First-principles data

formula & space group & functional & remark & mean combined spin moment of each Co atom and the polarization it induces [μB] \\
\hline
PdNi$_{2}$CoSc$_{4}$ & R$\bar{3}$m & DFT (r2SCAN) & With all its spins parallel, the crystal lies 69 meV per spin above this order in r2SCAN, which is far more than in the model. So its spins don't follow the model, and none of these values can be relied on & 1.07 \\